DFT results

According to hybrid DFT (HSE06), Ti on Al's site in zinc-blende AlAs (F-43m) (charge +1) has an interatomic separation r(Ti-As) for the 4 As atoms closest to Ti of 2.47 Å and a k_stretch(Ti–As) for the 4 nearest As atoms of 7.3 eV/Å².